DFT results

- Al9Pt2Sr3 (space group Immm, orthorhombic): r²SCAN absorptive part of the interband relative permittivity at 0.5 eV 66, absorptive part of the interband relative permittivity at 0.75 eV 37, absorptive part of the interband relative permittivity at 1 eV 27, absorptive part of the interband relative permittivity at 1.25 eV 24, absorptive part of the interband relative permittivity at 1.5 eV 24, absorptive part of the interband relative permittivity at 2 eV 17